{"formula": "amorphous Ta2O5 with 4.7×10¹⁴ OH/cm²", "case": "full inhibitor layer of aniline (bound by aniline + OH* → C6H6N* + H2O), lateral cell area 1.27 nm², 3.9 molecules per square nanometre", "xc": "r²SCAN+rVV10", "remark": "one patch of a glass that a learned potential made; the full layer is unfavourable at 200 °C and 100 Pa; the slab has a lower form", "mean nitrogen-tantalum bond length to the surface [Å]": 2.10, "average Bader partial charge of the largest surface-bound fragment of a molecule [e]": -0.52, "change in surface dipole moment per simulation cell from the uninhibited surface (positive when its positive end faces outward) [e Å]": -0.12}